r2SCAN+rVV10 predicts that Ba2USe2S2 (space group I4/mmm) has a spin polarisation of current of 100 %.
DFT (r2SCAN) gives CoGe2Sm (space group No. 63) a formation energy of -0.6 eV/atom.
r2SCAN+U predicts that Na3Cr(BO3)(PO4) (space group P21/m) has an electrons per atom (filled shells, O 2p) of 5.1 and a band centre from the valence band top (filled shells, O 2p) of -3.11 eV.
r2SCAN+rVV10 gives Hf3MnSe8 (space group No. 166) a computed band gap with spin-orbit coupling of 0.00 eV.